{"compound": "tetragonal Fe4MnV5", "space_group": "P4/mmm", "system": "(001) biaxial strain, ε = +1.5%", "method": "CHGNet 0.3.0 (machine-learned potential)", "energy relative to the unstrained structure [meV/atom]": 2.755, "average of the two in-plane principal stresses (tension taken as positive) [GPa]": 2.305}